Calculated properties

## Sr₄Ga₃Si in Pmm2, #25
PET-MAD-S 1.6 (machine-learned potential) results
lowest zone-center optical phonon frequency (negative if imaginary): 52.78 1/cm

## La₃AuN₃ in P4/mmm, #123
MACE-MPA-0 (machine-learned potential) results
lowest zone-center optical phonon frequency (negative if imaginary): 49.95 1/cm

## Np2Rh2Zn in P4/mbm
PET-OMat-S (machine-learned potential) results
lowest zone-center optical phonon frequency (negative if imaginary): 50.90 1/cm

## Ba₄AsO₆ in R3̄c, #167
HSE results
lowest zone-center optical phonon frequency (negative if imaginary): -701.9 1/cm

## P₄SO₆ in P2₁/c, #14
rVV10 results
lowest zone-center optical phonon frequency (negative if imaginary): 43.28 1/cm

## CuPtNiGa in P4/nmm, #129
HSE results
lowest zone-center optical phonon frequency (negative if imaginary): 86.12 1/cm

## Sc₂CrCo₃ in R3̄m, #166
HSE results
lowest zone-center optical phonon frequency (negative if imaginary): 158.1 1/cm

## B4NP2As in Pmm2
rev-vdW-DF2 results
lowest zone-center optical phonon frequency (negative if imaginary): -111.5 1/cm

## FePtSe₄ in P2₁/c, #14
r²SCAN results
remark: doubtful
lowest zone-center optical phonon frequency (negative if imaginary): 67.02 1/cm

## Ag₂FeCuP₂O₈ in P4̄, #81
PET-OMat-S (machine-learned potential) results
remark: doubtful: it relaxed to a cell whose proportions differ from the given one's by over 8%
lowest zone-center optical phonon frequency (negative if imaginary): 43.48 1/cm

## Mg2SnSiN4 in I-4
GGA-PBEsol results
lowest zone-center optical phonon frequency (negative if imaginary): 225.7 1/cm
mean clamped-ion dielectric constant: 5.222
static refractive index n(0) averaged over directions: 2.285
birefringence (ne − no): 0.092

## BaCu2O4 in I41/a
MACE-MPA-0 (machine-learned potential) results
lowest zone-center optical phonon frequency (negative if imaginary): 99.98 1/cm

## AgNi7 in R-3m
SevenNet-l3i5 (machine-learned potential) results
lowest zone-center optical phonon frequency (negative if imaginary): 38.30 1/cm

## InAl₇P₂As₆ in Pm, #6
PET-OMAD-S (machine-learned potential) results
lowest zone-center optical phonon frequency (negative if imaginary): 47.91 1/cm

## MgCd₅S₃Te₃ in P3m1, #156
MACE-MPA-0 (machine-learned potential) results
lowest zone-center optical phonon frequency (negative if imaginary): 20.98 1/cm

## NbMoCo₈Al₂ in P3m1, #156
GGA-PBEsol results
lowest zone-center optical phonon frequency (negative if imaginary): 56.35 1/cm